Task: estimate the r2SCAN result for the 3C-SiC(001)–MoIr3 interface.
Answer: interface energy 0.99 J/m²